Compound; Space group; Theory; Result
LiSb2Te4; R-3m; r2SCAN+D4; "resistivity–MFP product 30.1 10⁻¹⁶ Ω m²; ρ × λ (best axis) 25.0 10⁻¹⁶ Ω m²; product of bulk resistivity and mean free path along the least favourable axis 51.4 10⁻¹⁶ Ω m²; transport spin polarization (negative if minority spins dominate) 0.00 %"
Zr3Ti2Si3; P63/mcm; r²SCAN; "resistivity–MFP product 31.0 10⁻¹⁶ Ω m²; ρ × λ (best axis) 28.4 10⁻¹⁶ Ω m²; product of bulk resistivity and mean free path along the least favourable axis 37.8 10⁻¹⁶ Ω m²; transport spin polarization (negative if minority spins dominate) 0.00 %"
TaNb4C4; I4/m; r²SCAN; "resistivity–MFP product 15.4 10⁻¹⁶ Ω m²; ρ × λ (best axis) 13.0 10⁻¹⁶ Ω m²; product of bulk resistivity and mean free path along the least favourable axis 16.9 10⁻¹⁶ Ω m²; transport spin polarization (negative if minority spins dominate) 0.00 %"
ScHfSi2; Amm2; r²SCAN; "resistivity–MFP product 19.2 10⁻¹⁶ Ω m²; ρ × λ (best axis) 11.3 10⁻¹⁶ Ω m²; product of bulk resistivity and mean free path along the least favourable axis 30.4 10⁻¹⁶ Ω m²; transport spin polarization (negative if minority spins dominate) 0.00 %"
HfTa5C6; C2/m; r²SCAN; "resistivity–MFP product 9.3 10⁻¹⁶ Ω m²; ρ × λ (best axis) 8.8 10⁻¹⁶ Ω m²; product of bulk resistivity and mean free path along the least favourable axis 10.2 10⁻¹⁶ Ω m²; transport spin polarization (negative if minority spins dominate) 0.00 %"
Zr3Sn4Sb2; C2; r²SCAN; "resistivity–MFP product 24.8 10⁻¹⁶ Ω m²; ρ × λ (best axis) 22.9 10⁻¹⁶ Ω m²; product of bulk resistivity and mean free path along the least favourable axis 27.4 10⁻¹⁶ Ω m²; transport spin polarization (negative if minority spins dominate) 0.00 %"
Ta4CN; C2/m; r²SCAN; "resistivity–MFP product 11.4 10⁻¹⁶ Ω m²; ρ × λ (best axis) 10.2 10⁻¹⁶ Ω m²; product of bulk resistivity and mean free path along the least favourable axis 12.2 10⁻¹⁶ Ω m²; transport spin polarization (negative if minority spins dominate) 0.00 %"
HfNb2C2; R-3m; r²SCAN; "resistivity–MFP product 20.8 10⁻¹⁶ Ω m²; ρ × λ (best axis) 19.6 10⁻¹⁶ Ω m²; product of bulk resistivity and mean free path along the least favourable axis 23.7 10⁻¹⁶ Ω m²; transport spin polarization (negative if minority spins dominate) 0.00 %"
Bi4SeS2; R-3m; r2SCAN+D4; "resistivity–MFP product 124.3 10⁻¹⁶ Ω m²; ρ × λ (best axis) 94.8 10⁻¹⁶ Ω m²; product of bulk resistivity and mean free path along the least favourable axis 330.5 10⁻¹⁶ Ω m²; transport spin polarization (negative if minority spins dominate) 0.00 %"
awaruite (FeNi3); -; r²SCAN; "resistivity–MFP product 8.2 10⁻¹⁶ Ω m²; ρ × λ (best axis) 8.2 10⁻¹⁶ Ω m²; product of bulk resistivity and mean free path along the least favourable axis 8.2 10⁻¹⁶ Ω m²; transport spin polarization (negative if minority spins dominate) 71 %"
ordered TiGe0.5Si1.5; Pmmn; r²SCAN; "resistivity–MFP product 27.7 10⁻¹⁶ Ω m²; ρ × λ (best axis) 20.5 10⁻¹⁶ Ω m²; product of bulk resistivity and mean free path along the least favourable axis 53.1 10⁻¹⁶ Ω m²; transport spin polarization (negative if minority spins dominate) 0.00 %"
ScHf6N8; Fm-3m; r²SCAN; "resistivity–MFP product 17.6 10⁻¹⁶ Ω m²; ρ × λ (best axis) 17.6 10⁻¹⁶ Ω m²; product of bulk resistivity and mean free path along the least favourable axis 17.6 10⁻¹⁶ Ω m²; transport spin polarization (negative if minority spins dominate) 0.00 %"
NbSi; Cmcm; r²SCAN; "resistivity–MFP product 10.1 10⁻¹⁶ Ω m²; ρ × λ (best axis) 6.5 10⁻¹⁶ Ω m²; product of bulk resistivity and mean free path along the least favourable axis 14.1 10⁻¹⁶ Ω m²; transport spin polarization (negative if minority spins dominate) 0.00 %"
YHf2N3; P-3m1; r²SCAN; "resistivity–MFP product 10.5 10⁻¹⁶ Ω m²; ρ × λ (best axis) 10.4 10⁻¹⁶ Ω m²; product of bulk resistivity and mean free path along the least favourable axis 10.7 10⁻¹⁶ Ω m²; transport spin polarization (negative if minority spins dominate) 0.00 %"
Sm2BiO2; I4/mmm; r2SCAN+rVV10; "resistivity–MFP product 27.1 10⁻¹⁶ Ω m²; ρ × λ (best axis) 18.1 10⁻¹⁶ Ω m²; transport spin polarization (negative if minority spins dominate) 0.00 %"